CuAu-ordered CuAlSe2 in P-4m2 by hybrid DFT (HSE06) → computed minimum vertical gap between the valence and conduction bands 1.90 eV, ρ_calc 4.72 g/cm3, decomposition energy (negative if stable) 15 meV per atom; vs lab value: CuAlSe2 (chalcopyrite, I-42d): band gap 2.71 eV, density 4.7 g/cm³
CuCl in Fm-3m by r²SCAN+rVV10 → ρ_calc 5.12 g/cm3, cohesive energy Ec 3.17 eV per atom; vs lab value: CuCl (F-43m): cohesive energy 143 kcal/mol, or 3.1 eV per atom (four-coordinate structure); CuCl (nantokite, F-43m): density 4.14 g/cm³ (measured specific gravity)
monoclinic CsW₂Mo₂Cl₁₃ in C2 by r²SCAN+U+rVV10 → E_f -1.30 eV per atom
cubic FeCoGaGe in F4̄3m, double counting: fixed, kelvin: 600 by PBEsol+DMFT at 600 K with a fixed double counting → share of the density of states projected onto magnetic ions at the poorer gap edge in dynamical mean-field theory (0 if there is no gap or a wide band sets it) 0.0 %
MnFeO3 in Cc by r²SCAN+U → ρ_calc 5.17 g/cm3, decomposition energy (negative if stable) 29 meV per atom; vs lab value: MnFeO3 (bixbyite, Ia-3): density 4.945 g/cm³
orthorhombic FeNbO₃ in Pnma by r²SCAN+U → maximum atomic magnetic moment μ_max 3.38 Bohr magnetons, magnetization 0.63 T, magnitude of the spin polarization at the Fermi level 100 %, FM stabilisation energy against the most favourable competing order 52 meV per magnetic atom
CsCd2Se3 in C2 by r²SCAN+rVV10 → total magnetic moment per atom 0.00 μB/atom
monoclinic BePO₃F in P2₁ by hybrid DFT (HSE06) → computed bandgap 8.62 eV
TiCl3 in C2/c by r²SCAN+U+rVV10 (remark: the magnetic order is undecided) → total magnetic moment per atom 0.00 μB/atom
triclinic Na₃Li₄Cu₂Cl₁₁ in P1̄ by DFT (r2SCAN) (remark: the magnetic order is undecided) → total magnetic moment per atom 0.10 μB/atom
triclinic KMn₂O₃(OH) in P1̄ by r²SCAN+U+rVV10 → maximum atomic magnetic moment μ_max 3.32 Bohr magnetons, magnetization 0.00 T, FM stabilisation energy against the most favourable competing order -37 meV per magnetic atom
orthorhombic PtGeSe in Pca2₁ by hybrid DFT (HSE06) → computed bandgap 0.91 eV
monoclinic YHfF₇ in P2₁/m by DFT (r2SCAN) → ρ_calc 6.18 g/cm3, cohesive energy Ec 6.05 eV per atom
BaO in P4/nmm by DFT (r2SCAN) → volume 20.5 Å^3/atom
hexagonal BiTeCl (bismuth telluride chloride) in P6₃mc, gap: HSE06, wavelength: 589, thickness: 500 by r²SCAN+D4 → computed Kane parameter Ep for the transition across the lowest direct bandgap 0.75 eV
tetragonal TaMoO₄ in I4₁md by DFT (r2SCAN) → total magnetic moment per atom 0.00 μB/atom